| crystal | space group | method | average volume per atom [Å³/atom] |
|---|---|---|---|
| NaGeBi | P63mc | GAM | 33 |